## ordered Sn$_{0.25}$Si$_{0.25}$Ge$_{0.5}$ in Pm, #6, neutral silicon self-interstitial, 24-atom cell, from the pure elements
PBEsol results
remark: doubtful: it includes the strain energy of another functional's geometry
defect formation energy: 2.50 eV